Crystal; Symmetry; Functional; Tc (isotropic Migdal–Eliashberg) [K]
B2 YRh; -; isotropic Eliashberg theory in PBEsol; 0.0
tetragonal RbRh₂Sb₂; I4/mmm; isotropic Eliashberg theory in PBEsol; 0.0
tetragonal Zr₂RhH₂; I4/mmm; isotropic Eliashberg theory in PBEsol; 3.6
tetragonal CaAcSb; I4/mmm; isotropic Eliashberg theory in PBEsol; 0.0